Task: estimate the DFT (r2SCAN) result for ScNiSi<sub>3</sub> (space group Cmmm) (at the r2SCAN equilibrium geometry, lattice constants ordered c < a < b).
Answer: ballistic conductance per area (across the (111) plane) 0.442 ×10¹⁵ S/m²

Task: estimate the LAK result for MgIr<sub>3</sub>Si<sub>7</sub> (space group R-3c) (relaxed using the r2SCAN functional).
Answer: ballistic conductance per area (across the (0001) plane) 0.275 ×10¹⁵ S/m², ballistic conductance per area (across the (10-10) plane) 0.283 ×10¹⁵ S/m², ballistic conductance per area (across the (11-20) plane) 0.283 ×10¹⁵ S/m² and ballistic conductance per area (across the (10-11) plane) 0.288 ×10¹⁵ S/m²

Task: estimate the DFT (r2SCAN) result for LuPt (space group Pnma) (r2SCAN structure, axes b < c < a).
Answer: ballistic conductance per area (across the (111) plane) 0.504 ×10¹⁵ S/m²

Task: estimate the r2SCAN + spin-orbit coupling result for CaPtGa (space group Pnma) (r²SCAN geometry, b < a < c setting).
Answer: ballistic conductance per area (across the (111) plane) 0.482 ×10¹⁵ S/m²

Q: What does RPBE give for C54 TiSi2 (space group Fddd) (with a the shortest axis and c the longest) (remark: not checked against measurements)?
A: The ballistic conductance per area (across the (001) plane) is 0.527 ×10¹⁵ S/m², the ballistic conductance per area (across the (100) plane) is 0.661 ×10¹⁵ S/m², the ballistic conductance per area (across the (010) plane) is 0.582 ×10¹⁵ S/m², the ballistic conductance per area (across the (110) plane) is 0.645 ×10¹⁵ S/m², the ballistic conductance per area (across the (101) plane) is 0.634 ×10¹⁵ S/m² and the ballistic conductance per area (across the (011) plane) is 0.601 ×10¹⁵ S/m².

Q: What does LAK give for Lu<sub>5</sub>Ge<sub>3</sub>C (space group P6<sub>3</sub>/mcm) (relaxed using the r2SCAN functional)?
A: The ballistic conductance per area (across the (0001) plane) is 0.413 ×10¹⁵ S/m², the ballistic conductance per area (across the (10-10) plane) is 0.173 ×10¹⁵ S/m², the ballistic conductance per area (across the (11-20) plane) is 0.172 ×10¹⁵ S/m² and the ballistic conductance per area (across the (10-11) plane) is 0.336 ×10¹⁵ S/m².

Task: estimate the hybrid DFT (HSE06) result for Hf3Sb (space group I-4) (r2SCAN structure).
Answer: ballistic conductance per area (across the (001) plane) 0.211 ×10¹⁵ S/m², ballistic conductance per area (across the (100) plane) 0.119 ×10¹⁵ S/m², ballistic conductance per area (across the (110) plane) 0.122 ×10¹⁵ S/m², ballistic conductance per area (across the (101) plane) 0.201 ×10¹⁵ S/m² and ballistic conductance per area (across the (111) plane) 0.194 ×10¹⁵ S/m²

Task: estimate the DFT-PBEsol result for C15 TaBe<sub>2</sub> (relaxed using the r2SCAN functional).
Answer: ballistic conductance per area (across the (001) plane) 0.453 ×10¹⁵ S/m², ballistic conductance per area (across the (110) plane) 0.469 ×10¹⁵ S/m² and ballistic conductance per area (across the (111) plane) 0.484 ×10¹⁵ S/m²

Task: estimate the r2SCAN + spin-orbit coupling result for Ta3AlC2 (space group P63/mmc) (r2SCAN structure).
Answer: ballistic conductance per area (across the (0001) plane) 0.0585 ×10¹⁵ S/m², ballistic conductance per area (across the (10-10) plane) 0.0659 ×10¹⁵ S/m², ballistic conductance per area (across the (11-20) plane) 0.0660 ×10¹⁵ S/m² and ballistic conductance per area (across the (10-11) plane) 0.0658 ×10¹⁵ S/m²

Task: estimate the r2SCAN + spin-orbit coupling result for ZrRu<sub>3</sub>C (space group Pm-3m) (relaxed using the r2SCAN functional).
Answer: ballistic conductance per area (across the (001) plane) 0.478 ×10¹⁵ S/m², ballistic conductance per area (across the (110) plane) 0.440 ×10¹⁵ S/m² and ballistic conductance per area (across the (111) plane) 0.450 ×10¹⁵ S/m²

Task: estimate the hybrid DFT (HSE06) result for SrPd<sub>5</sub> (space group P6/mmm) (remark: not checked against measurements; this method has a lower state, which isn't used).
Answer: ballistic conductance per area (across the (0001) plane) 0.767 ×10¹⁵ S/m², ballistic conductance per area (across the (10-10) plane) 0.525 ×10¹⁵ S/m², ballistic conductance per area (across the (11-20) plane) 0.528 ×10¹⁵ S/m², ballistic conductance per area (across the (10-11) plane) 0.738 ×10¹⁵ S/m² and ballistic conductance per area (mean over all planes) 0.663 ×10¹⁵ S/m²

Q: What does LAK give for hexagonal CuSe (relaxed using the r2SCAN functional)?
A: The ballistic conductance per area (across the (0001) plane) is 0.138 ×10¹⁵ S/m², the ballistic conductance per area (across the (10-10) plane) is 0.371 ×10¹⁵ S/m², the ballistic conductance per area (across the (11-20) plane) is 0.376 ×10¹⁵ S/m² and the ballistic conductance per area (across the (10-11) plane) is 0.365 ×10¹⁵ S/m².